Calculated properties

ZnLaSi(110) surface (I4_1md), slab thickness = 6.0 Å / GGA-PBEsol / calculated band gap: 0.0 eV